Simulation summary

An O atom (bonded to 2 In and 2 Zn; 3.98 Å from the defect) at interstitial H (charge -1; as H on metal; nearest metals In at 2.0 Å, In at 2.0 Å, Zn at 2.8 Å, In at 2.9 Å and In at 3.8 Å) in amorphous oxide of In and Zn in the atomic ratio 1:1 was studied in DFT-r2SCAN (remark: not checked against measurements; a learned potential made the glass; usually not the lowest form at this charge; without the cell's charged background, about 0.2 eV higher per unit of positive charge; with the core hole its sign may differ), where its O 1s BE shift (initial state only) vs. mean O BE of the defect-free film equals -0.02 eV and its ΔEB(O 1s, initial state) with respect to the same site in the defect-free cell equals -0.30 eV.

Within DFT-r2SCAN, an O atom (bonded to 3 In; 3.86 Å from the defect) at an O vacancy (charge +2; the missing O was bonded to 3 In; nearest metals In at 2.3 Å, In at 2.4 Å, In at 3.0 Å, Ga at 3.5 Å and In at 3.6 Å) in reduced-density amorphous InGaZnO4 (ρ = 5.53 g cm⁻³) (remark: not checked against measurements; a learned potential made the glass; includes a lasting rearrangement of the glass; without the cell's charged background, about 0.2 eV higher per unit of positive charge; with the core hole its sign may differ) is found to have an O 1s BE shift (initial state only) vs. mean O BE of the defect-free film of -0.85 eV and a ΔEB(O 1s, initial state) with respect to the same site in the defect-free cell of -0.17 eV.

Within DFT-r2SCAN, an O atom (neighbours In at 2.09 Å (which has 6 O), In at 2.14 Å (6 O), In at 2.15 Å (5 O), Zn at 2.15 Å (5 O)) in a-InGaZnO (In:Ga:Zn = 2:2:1) (pristine, quenched model 2) (remark: not checked against measurements; a learned potential made the glass) is found to have an O 1s BE shift (initial state only) vs. mean O BE of the defect-free film of 0.16 eV.

Within DFT-r2SCAN, an O atom (bonded to 2 In and 2 Zn; 2.72 Å from the defect) at an O vacancy (charge 0; the missing O was bonded to 2 In, 1 Ga and 1 Zn; nearest metals Ga at 1.7 Å, In at 2.0 Å, In at 2.2 Å, Zn at 2.2 Å and Zn at 3.1 Å) in a-InGaZnO (In:Ga:Zn = 2:1:1) (remark: not checked against measurements; a learned potential made the glass; it may ionize in a larger cell; with the core hole its sign may differ) is found to have an O 1s BE shift (initial state only) vs. mean O BE of the defect-free film of -0.38 eV and a ΔEB(O 1s, initial state) with respect to the same site in the defect-free cell of 0.27 eV.

Within DFT-r2SCAN, an O atom (bonded to 1 In and 2 Zn; to 1 In and 3 Zn without the defect; 3.13 Å from the defect) at interstitial H (charge -1; as H on metal; nearest metals Zn at 1.7 Å, In at 2.0 Å, In at 3.0 Å, Zn at 3.1 Å and In at 3.5 Å) in a-InGaZnO (In:Ga:Zn = 5:1:3) (remark: not checked against measurements; a learned potential made the glass; usually not the lowest form at this charge; without the cell's charged background, about 0.2 eV higher per unit of positive charge; with the core hole its sign may differ) is found to have an O 1s BE shift (initial state only) vs. mean O BE of the defect-free film of -0.36 eV and a ΔEB(O 1s, initial state) with respect to the same site in the defect-free cell of -0.47 eV.

An O atom (bonded to 3 Ga; 3.24 Å from the defect) at interstitial H (charge +1; as a hydroxyl; nearest metals Ga at 2.4 Å, Ga at 2.4 Å, Ga at 2.7 Å, Ga at 2.7 Å and Ga at 2.7 Å) in Ga2O3 (amorphous) was studied in DFT-r2SCAN (remark: not checked against measurements; a learned potential made the glass; without the cell's charged background, about 0.2 eV higher per unit of positive charge; with the core hole its sign may differ), where its O 1s BE shift (initial state only) vs. mean O BE of the defect-free film equals -0.04 eV and its ΔEB(O 1s, initial state) with respect to the same site in the defect-free cell equals -0.07 eV.

An O atom (bonded to 2 In, 1 Ga and 1 Zn; to 1 In, 1 Ga and 2 Zn without the defect; 2.72 Å from the defect) at an O vacancy holding one H (charge -1; as H on metal; the missing O was bonded to 2 In and 2 Zn; nearest metals Zn at 1.9 Å, In at 1.9 Å, Zn at 2.3 Å, In at 2.6 Å and Zn at 3.7 Å) in a-InGaZnO (In:Ga:Zn = 2:1:3) was studied in DFT-r2SCAN (remark: not checked against measurements; a learned potential made the glass; it may ionize in a larger cell; metals trap two of the electrons, and in HSE06 such forms are almost never as stable as charge +1; without the cell's charged background, about 0.2 eV higher per unit of positive charge; with the core hole its sign may differ), where its O 1s BE shift (initial state only) vs. mean O BE of the defect-free film equals -0.53 eV and its ΔEB(O 1s, initial state) with respect to the same site in the defect-free cell equals 0.00 eV.

An O atom (bonded to 1 Ga and 2 Zn; 3.11 Å from the defect) at an O vacancy (charge +2; the missing O was bonded to 2 Ga and 1 Zn; nearest metals Zn at 2.2 Å, Ga at 2.3 Å, Ga at 2.6 Å, Zn at 3.3 Å and Zn at 3.5 Å) in a-InGaZnO (In:Ga:Zn = 1:2:1) was studied in DFT-r2SCAN (remark: not checked against measurements; a learned potential made the glass; without the cell's charged background, about 0.2 eV higher per unit of positive charge; with the core hole its sign may differ), where its O 1s BE shift (initial state only) vs. mean O BE of the defect-free film equals -0.45 eV and its ΔEB(O 1s, initial state) with respect to the same site in the defect-free cell equals -0.21 eV.

An O atom (bonded to 4 Zn; 3.38 Å from the defect) at an O vacancy (charge 0; the missing O was bonded to 1 In and 3 Zn; nearest metals In at 1.3 Å, Zn at 1.7 Å, Zn at 2.4 Å, Zn at 2.6 Å and Zn at 3.5 Å) in amorphous oxide of In and Zn in the atomic ratio 1:2 was studied in DFT-r2SCAN (remark: not checked against measurements; a learned potential made the glass; with the core hole its sign may differ), where its O 1s BE shift (initial state only) vs. mean O BE of the defect-free film equals -0.14 eV and its ΔEB(O 1s, initial state) with respect to the same site in the defect-free cell equals 0.02 eV.

Within DFT-r2SCAN, an O atom (bonded to 4 Zn; 2.62 Å from the defect) at an O vacancy (charge +2; the missing O was bonded to 4 Zn; nearest metals Zn at 1.9 Å, Zn at 2.0 Å, Zn at 2.1 Å, Zn at 2.5 Å and Zn at 2.9 Å) in amorphous oxide of In and Zn in the atomic ratio 1:5 (remark: not checked against measurements; a learned potential made the glass; without the cell's charged background, about 0.2 eV higher per unit of positive charge; with the core hole its sign may differ) is found to have an O 1s BE shift (initial state only) vs. mean O BE of the defect-free film of 0.43 eV and a ΔEB(O 1s, initial state) with respect to the same site in the defect-free cell of 0.26 eV.

Within DFT-r2SCAN, an O atom (bonded to 3 In and 1 Ga; 3.72 Å from the defect) at interstitial H (charge +1; as a hydroxyl; nearest metals In at 2.4 Å, In at 2.8 Å, Zn at 2.8 Å, In at 2.8 Å and In at 2.9 Å) in amorphous In-Ga-Zn oxide (In:Ga:Zn = 3:1:1) (remark: not checked against measurements; a learned potential made the glass; without the cell's charged background, about 0.2 eV higher per unit of positive charge; with the core hole its sign may differ) is found to have an O 1s BE shift (initial state only) vs. mean O BE of the defect-free film of -0.20 eV and a ΔEB(O 1s, initial state) with respect to the same site in the defect-free cell of -0.04 eV.

An O atom (neighbours Ga at 1.83 Å (which has 4 O), Zn at 1.93 Å (4 O), Zn at 2.02 Å (4 O), Zn at 2.19 Å (5 O)) in amorphous In-Ga-Zn oxide (In:Ga:Zn = 2:3:1) (defect-free, quenched sample 2) was studied in DFT-r2SCAN (remark: not checked against measurements; a learned potential made the glass), where its O 1s BE shift (initial state only) vs. mean O BE of the defect-free film equals 0.57 eV.

Within DFT-r2SCAN, an O atom (bonded to 4 Zn; to 3 Zn without the defect; 3.29 Å from the defect) at an O vacancy holding one H (charge -1; as H on metal; the missing O was bonded to 4 Zn; nearest metals Zn at 1.6 Å, Zn at 1.8 Å, Zn at 1.9 Å, Zn at 2.1 Å and Zn at 2.9 Å) in amorphous oxide of Ga and Zn in the atomic ratio 1:2 (remark: not checked against measurements; a learned potential made the glass; it may ionize in a larger cell; metals trap two of the electrons, and in HSE06 such forms are almost never as stable as charge +1; without the cell's charged background, about 0.2 eV higher per unit of positive charge; with the core hole its sign may differ) is found to have an O 1s BE shift (initial state only) vs. mean O BE of the defect-free film of -0.28 eV and a ΔEB(O 1s, initial state) with respect to the same site in the defect-free cell of 0.50 eV.

An O atom (bonded to 3 In and 1 Ga; to 2 In, 1 Ga and 1 Zn without the defect; 3.64 Å from the defect) at an O vacancy (charge 0; the missing O was bonded to 2 In and 1 Ga; nearest metals In at 1.7 Å, In at 1.8 Å, Ga at 2.2 Å, In at 3.6 Å and Zn at 3.8 Å) in a-InGaZnO (In:Ga:Zn = 10:1:1) was studied in DFT-r2SCAN (remark: not checked against measurements; a learned potential made the glass; it may ionize in a larger cell; with the core hole its sign may differ), where its O 1s BE shift (initial state only) vs. mean O BE of the defect-free film equals -0.13 eV and its ΔEB(O 1s, initial state) with respect to the same site in the defect-free cell equals -0.07 eV.

An O atom (bonded to 1 Ga and 2 Zn; to 2 Ga and 2 Zn without the defect; 3.69 Å from the defect) at interstitial H (charge +1; as a hydroxyl; nearest metals In at 2.5 Å, Zn at 2.5 Å, Zn at 2.5 Å, Ga at 2.7 Å and Ga at 3.0 Å) in a-InGaZnO (In:Ga:Zn = 3:1:2) was studied in DFT-r2SCAN (remark: not checked against measurements; a learned potential made the glass; without the cell's charged background, about 0.2 eV higher per unit of positive charge; with the core hole its sign may differ), where its O 1s BE shift (initial state only) vs. mean O BE of the defect-free film equals -0.24 eV and its ΔEB(O 1s, initial state) with respect to the same site in the defect-free cell equals -0.85 eV.

An O atom (bonded to 2 Ga and 1 Zn; 2.72 Å from the defect) at an O vacancy holding two H (charge +2; as one H on metal and a hydroxyl; the missing O was bonded to 2 Ga and 1 Zn; nearest metals Ga at 1.7 Å, Ga at 2.1 Å, Zn at 2.2 Å, Zn at 3.3 Å and Zn at 3.5 Å) in amorphous oxide of Ga and Zn in the atomic ratio 1:1 was studied in DFT-r2SCAN (remark: not checked against measurements; a learned potential made the glass; without the cell's charged background, about 0.2 eV higher per unit of positive charge; with the core hole its sign may differ), where its O 1s BE shift (initial state only) vs. mean O BE of the defect-free film equals 0.52 eV and its ΔEB(O 1s, initial state) with respect to the same site in the defect-free cell equals -0.03 eV.